DFT results

WC run on delafossite CuAlO2 (R-3m) finished: theoretical largest energy gap near the Fermi level = 1.945 eV, theoretical gap between the highest occupied and lowest unoccupied levels = 1.945 eV
OFR2 run on ScInGaN3 (C2, no. 5), neutral In vacancy (site 1 of 2), 36-site supercell (remark: doubtful: the moment doesn't fit the electron count, so bands are partly filled on this k-mesh) finished: theoretical largest energy gap near the Fermi level = 1.750 eV, theoretical gap between the highest occupied and lowest unoccupied levels = 0.000 eV
DD-RSH-CAM run on BaZnO2 (Cmcm), neutral O interstitial, 32-atom cell finished: theoretical largest energy gap near the Fermi level = 5.455 eV, theoretical gap between the highest occupied and lowest unoccupied levels = 5.455 eV
DFT-HSE06 run on SiO2 (C2/c), V substituting for Si (site 1 of 2), 8.33% V finished: theoretical largest energy gap near the Fermi level = 2.956 eV, theoretical gap between the highest occupied and lowest unoccupied levels = 2.956 eV, cell spin magnetic moment = 1 μB, largest local magnetic moment (spin contribution) = 0.785 μB [expt.: undoped SiO2 (phase not stated): band gap 9.0 eV (300 K)]